First-principles data

a bilayer of HfSSe (S-Hf-Se from the bottom) on SnS2 sliding from AbC AcB to AbC BaC stacking, sites lettered from the bottom, anions in capitals, strained to a common lattice; r2SCAN+rVV10 (remark: not checked against measurements); a: 3.671 angstrom; isotropic in-plane strain imposed on the SnS2 layer: 0.43 %; ε_biax of the HfSSe (S-Hf-Se from the bottom) layer: -0.43 %; magnitude of ΔV across a lone HfSSe layer on this lattice: 0.047 V; change in the potential step ΔV = V(vacuum above) − V(vacuum below): -31.7 mV; switchable 2D polarization (half the absolute change in out-of-plane dipole moment per unit area): 0.140 pC/m
bare MgO(100), recoil ejection of Mg from the surface, kick 25° from the outward normal at a random open azimuth to the Mg atom, which has 5 Mg-O bonds to the surface and lies 0.04 Å below the highest atom, 1.41 nm² cell at 0 K, one trajectory after a recoil of 16.2 eV; r2SCAN molecular dynamics; Mg height change z(5.62 fs) − z(0): 0.57 angstrom; Mg height change z(10.74 fs) − z(0): 1.06 angstrom; Mg height change z(16.34 fs) − z(0): 1.55 angstrom; Mg height change z(22.65 fs) − z(0): 2.03 angstrom; Mg height change z(29.8 fs) − z(0): 2.50 angstrom; Mg height change z(39.22 fs) − z(0): 3.03 angstrom
amorphous InGaZnO_x (In/Ga/Zn molar ratio 2/1/3), Zn atom (neighbours O at 1.88, 1.92, 2.10 and 2.11 Å; nearest metal Zn at 2.76 Å; 2.46 Å from the defect) at interstitial H (charge +1; as a hydroxyl; nearest metals Zn at 2.4 Å, Zn at 2.5 Å, Zn at 2.6 Å, Ga at 2.9 Å and Zn at 3.2 Å); r2SCAN (remark: such values missed their lab check; a learned potential made the glass; includes a lasting rearrangement of the glass); QCC C_Q for Zn-67: -33.3 MHz; electric field gradient asymmetry parameter: 0.55
gaseous SiBr3I, name: tribromoiodosilane; G0W0@ωB97X-D3(BJ)//ωB97X-D3(BJ) (remark: not checked against measurements); binding energy of the occupied level numbered 8 from the HOMO, degenerate sets counted once: 21.9 eV; binding energy of the occupied level numbered 9 from the HOMO, degenerate sets counted once: 24.6 eV; binding energy of the occupied level numbered 10 from the HOMO, degenerate sets counted once: 25.5 eV
amorphous InGaZnO_x (In/Ga/Zn molar ratio 2/3/1), In atom (bonded to 6 O; 2.87 Å from the defect) at interstitial H (charge +1; as a hydroxyl; nearest metals Ga at 2.5 Å, In at 2.6 Å, Ga at 2.7 Å, In at 2.9 Å and Ga at 2.9 Å); r2SCAN (remark: such values missed their lab check, which had only other elements; a learned potential made the glass); C_Q (e²qQ/h) of ¹¹⁵In: 168 MHz; electric field gradient asymmetry parameter: 0.42
ZnF2(110), ligand transfer F* + SiCl3(CH3) → Cl* + SiFCl2(CH3), which hands Cl to a top Zn atom (originally bonded to 5 F), 1.65 nm² cell; r2SCAN+rVV10 (remark: this method missed its lab check on barriers); activation barrier relative to the adsorbed state: 0.80 eV; transition-state energy vs. reactants at infinite separation: -0.24 eV; Ea,rev (from the adsorbed products): 1.05 eV
reaction CH2CH* + O* → CH2C* + OH* on the Ir(100) surface; optB88-vdW//rev-vdW-DF2 (remark: not checked against measurements); ΔrE for separately adsorbed species: -0.24 eV
monoclinic Ga2O3, substitutional vanadium on the Ga site, Ga sublattice position coordinated by 4 O atoms, mean separation 1.84 Å, total spin magnetization 0 μB (charge state +2), 1 μB (charge state +1), metastable state of the +1 defect; DD-r2SCAN; ε(+/2+) − Ev: 2.35 eV; Ec − ε(+/2+): 3.19 eV
cubic Si (space group Fd-3m), 90° Shockley partial dislocation with an Al interstitial, Burgers vector 1/6⟨112⟩, line along ⟨110⟩, glide plane (111), core structure: glide set, with the single-period reconstruction, one defect per 15.4 Å of line; r2SCAN; nearest-neighbor distance of Al at the dislocation core, charge state +1: 2.61 angstrom; Loewdin partial charge of the aluminum atom at the dislocation core, for overall defect charge +1: 0.24 e; distance r from the core center, most stable site, charge state +1: 3.0 angstrom; ΔV/V (Voronoi) of its most favorable site in the clean core (q = +1): 0.9 %
tetragonal ordered In0.5Al0.5P (space group P-4m2), substitutional Ga on the In site, atoms exchanged with reservoirs of the pure elements; rev-vdW-DF2 with HSE06 band edges (remark: not checked against measurements); formation energy with the Fermi level at midgap: -0.45 eV; most stable charge state with the Fermi level at midgap: 0.00 e
isolated Zn adatom at the A step of stepped Al(111) (square microfacet); transition-state theory on PBEsol with r2SCAN+rVV10's prefactor (remark: the same calculation in r2SCAN+rVV10 missed its lab check on barriers; only a scale, as the barrier is under 3 kT); Γ_hop per path on the terrace at 25 °C: 2.8e+11 s⁻¹; Γ_hop per path on the terrace at 100 °C: 3.9e+11 s⁻¹; Γ_hop per path on the terrace at 250 °C: 5.7e+11 s⁻¹; Γ_hop per path on the terrace at 400 °C: 7e+11 s⁻¹
amorphous In-Zn oxide (In:Zn = 1:3), Zn atom (bonded to 4 O; 2.77 Å from the defect) at interstitial H (charge +1; as a hydroxyl; nearest metals Zn at 2.3 Å, Zn at 2.5 Å, Zn at 2.5 Å, Zn at 2.5 Å and In at 2.6 Å); r2SCAN (remark: such values missed their lab check; a learned potential made the glass); QCC C_Q for Zn-67: 5.2 MHz; electric field gradient asymmetry parameter: 0.40